Calculated properties

At the r2SCAN level, L12 VRh<sub>3</sub> (remark: not checked against measurements) shows a product of bulk resistivity and electron mean free path, ρ₀λ, for constant mean free path of 9.27 ×10⁻¹⁶ Ω m².
According to PBEsol + transition-state theory with r2SCAN vibrations, an aluminum vacancy in Al3 V1 in I4/mmm (TiAl3 prototype, Pearson symbol tI8) (remark: the same calculation in r2SCAN missed its lab check on diffusion in compounds) has a log10 of the defect diffusivity in the basal plane in cm²/s at 300 °C of -7.6.